Calculated properties

K2PbO3 in Pnma by r²SCAN -> calculated band gap E_g 1.82 eV
LaIr₂As₂ in #129 by r²SCAN -> density 11.97 g/cm3, energy relative to competing phases 9 meV atom⁻¹, cohesive energy 5.68 eV/atom, DOS(E_F) 0.46 per eV per atom
Mn2MoF7 in C2 by r²SCAN -> enthalpy of formation -2.72 eV/atom
Ta₃NbGa₂C₂ in #156 by r²SCAN -> enthalpy of formation -0.59 eV/atom
TlBr in Cmcm by r2SCAN+rVV10 -> enthalpy of formation -0.94 eV/atom [lab value: TlBr (Pm-3m): formation enthalpy = -173.2 kJ/mol (298.15 K)]
CsTlLuF₅ in #2 by GGA-PBE -> calculated band gap E_g 4.67 eV
Na₃Mn₂FeO₆ in #12 by r2SCAN+U+rVV10 -> enthalpy of formation -1.95 eV/atom
Ba₂GeTe₂Se₂ in #11 by r2SCAN+rVV10 -> density 5.34 g/cm3, energy relative to competing phases -10 meV atom⁻¹, cohesive energy 4.16 eV/atom
NaNbO₃ in #221 by r²SCAN -> net magnetic moment μ 0.00 μB/atom
KCr₃O₂N₂ in #166 by r²SCAN -> density 5.09 g/cm3, energy relative to competing phases 16 meV atom⁻¹, cohesive energy 4.81 eV/atom
Fe₃O(TeO₃)₃Cl in #14 by r2SCAN+U -> enthalpy of formation -1.38 eV/atom
CsTlCl₂ in #74 by r2SCAN+rVV10 -> net magnetic moment μ 0.00 μB/atom